Ru(tmm)(CO)3(ads) → Ru(CO)3(ads) + tmm(ads) on H-precovered (11.8 per nm²) Ru(10-15), 1.69 nm² cell, tmm: trimethylenemethane by optB88-vdW//rev-vdW-DF2 (remark: the same calculation in rev-vdW-DF2 missed its lab check on clean surfaces' barriers) -> energy of the transition state relative to the gas-phase reactant -2.29 eV
reaction Rh(MeCp)(chd)* → Rh(cyclo[C(CH2)CHCHCHCH])(chd)* + H* on Rh(100), chd: 1,3-cyclohexadiene by rev-vdW-DF2 (remark: this method missed its lab check) -> energy of the transition state relative to the gas-phase reactant -1.41 eV
reaction Ru(C6H6)(chd)* → Ru(cyclo[CH2CHCHCHCHCH])(C6H6)* + H* on Al-terminated RuAl(100) precovered with 6.2 CH3 per nm², 1.61 nm² cell, chd: 1,3-cyclohexadiene by optB88-vdW//rev-vdW-DF2 (remark: the same calculation in rev-vdW-DF2 missed its lab check on clean surfaces' barriers; any barrier to entering the layer is left out) -> energy of the transition state relative to the gas-phase reactant -0.15 eV
elementary step MoF6* → MoF5* + F* on Mo3Si(110) (Si termination) with N(CH3)2 pre-adsorbed at 3.0 per nm², slab cell with a surface area of 1.35 nm² by r2SCAN+rVV10//rev-vdW-DF2 (remark: the same calculation in rev-vdW-DF2 missed its lab check on clean surfaces' barriers; the layer rearranges into a higher form than its reference, and a lower one may exist; any barrier to entering the layer is left out) -> energy of the transition state relative to the gas-phase reactant -2.06 eV
Mo((CH3)3CN)2(N(CH3)2)2* dissociating to Mo((CH3)3CN)2(CH3NCH2)(N(CH3)2)* + H* on Mo(110) with θ(Si) = 14.3 nm⁻², slab cell with a surface area of 1.75 nm² by rev-vdW-DF2 (remark: this method missed its lab check on clean surfaces' barriers) -> energy of the transition state relative to the gas-phase reactant -0.43 eV
reaction Sc(N(CH3)2)3* → Sc(CH3NCH2)(N(CH3)2)2* + H* on Al/Sc-terminated Al3Sc(111) precovered with 3.4 CH3CH(CH2)CH3 per nm², slab cell with a surface area of 2.03 nm² by RPBE//rev-vdW-DF2 -> energy of the transition state relative to the gas-phase reactant 4.74 eV
N2H4* → NH2NH* + H* on EtCp-precovered Ir(211) (1.6 EtCp/nm²), slab cell with a surface area of 1.82 nm² by rev-vdW-DF2 (remark: this method missed its lab check on clean surfaces' barriers; any barrier to entering the layer is left out) -> energy of the transition state relative to the gas-phase reactant -1.07 eV
reaction SiH3N(CH3)2* → SiH2N(CH3)2* + H* on Si-terminated MnP-type RhSi(011) (axes b < a < c) precovered with 10.1 F per nm², slab cell with a surface area of 1.58 nm² by rev-vdW-DF2 (remark: this method missed its lab check on clean surfaces' barriers; the layer has a lower arrangement that the search missed; the surface itself rearranges; counts from the reactant's rearranged layer; may include a further rebuilding of the surface; any barrier to entering the layer is left out) -> energy of the transition state relative to the gas-phase reactant -0.79 eV
elementary step Ti(CH3)Cl3* → Ti(CH2)Cl3* + H* on Al3Ti(110) (Al termination) with C2H5 pre-adsorbed at 5.7 per nm², slab cell with a surface area of 1.4 nm² by optB88-vdW//rev-vdW-DF2 (remark: the same calculation in rev-vdW-DF2 missed its lab check on clean surfaces' barriers; the layer rearranges into a higher form than its reference, and a lower one may exist; a lower path may have been missed) -> energy of the transition state relative to the gas-phase reactant 1.64 eV
reaction Ni(dmap)2* → Ni(dmap)* + dmap* on Ni/Si-terminated NiSi(111) precovered with 5.2 Cl per nm², 1.54 nm² cell, dmap: 1-dimethylamino-2-propoxide by RPBE//rev-vdW-DF2 (remark: the layer rearranges into a higher form than its reference, and a lower one may exist; the search may have missed a lower arrangement of the layer; a lower path may have been missed; the top lies below the separated reactants or products) -> energy of the transition state relative to the gas-phase reactant 0.30 eV
reaction Co(Me-amd)2* → Co(CH3NC(CH2)NCH3)(Me-amd)* + H* on Si-terminated CoSi2(111) precovered with 8.1 Cl per nm², 1.49 nm² cell, Me-amd: N,N'-dimethylacetamidinate by r2SCAN+rVV10//rev-vdW-DF2 (remark: the same calculation in rev-vdW-DF2 missed its lab check on clean surfaces' barriers; the surface itself rearranges; may be bound too weakly, as this method favours another spin) -> energy of the transition state relative to the gas-phase reactant 0.71 eV
the reaction HI* → H* + I* on Ni-terminated δ-Ni2Si(100) (axes b < a < c) precovered with 6.7 I per nm², 1.05 nm² cell by RPBE//rev-vdW-DF2 (remark: the barrier may be too high, as the path starts above the reactants' lowest state; any barrier to entering the layer is left out; the saddle is mainly another motion than the bond's breaking) -> energy of the transition state relative to the gas-phase reactant 0.57 eV
reaction Al(CH3CH(CH2)CH3)2(Cp)* → Al(CH3CH(CH2)CH3)2* + (Cp)* on Al/Cu-terminated η2-CuAl(001) (axes b < c < a) by rev-vdW-DF2 (remark: this method missed its lab check) -> energy of the transition state relative to the gas-phase reactant -1.47 eV
cleavage of C2H2* into CHC* and H* on CsCl-structured RuSi(110) with Ru/Si termination and 14.4 preadsorbed Si per nm², slab cell with a surface area of 0.97 nm² by RPBE//rev-vdW-DF2 (remark: the barrier may be too high, as the path starts above the reactants' lowest state; the surface itself rearranges; the barrier may be too low, as DFT didn't follow the whole path) -> energy of the transition state relative to the gas-phase reactant 0.23 eV, energy of the transition state less that on the clean surface, both relative to the gas 0.07 eV
the reaction Al(EtCp)I2* → Al(EtCp)I* + I* on Al/Ir-terminated IrAl(110) by RPBE//rev-vdW-DF2 (remark: DFT didn't follow the whole path) -> energy of the transition state relative to the gas-phase reactant -1.50 eV
reaction AlH3(N(CH3)3)* → AlH2(N(CH3)3)* + H* on Al-terminated θ-CuAl2(001) precovered with 21.9 Cu per nm², slab cell with a surface area of 1.46 nm² by RPBE//rev-vdW-DF2 (remark: the layer has a lower arrangement that the search missed; the surface itself rearranges; counts from the reactant's rearranged layer; the layer is metastable) -> energy of the transition state relative to the gas-phase reactant -1.46 eV, energy of the transition state less that on the clean surface, both relative to the gas -1.07 eV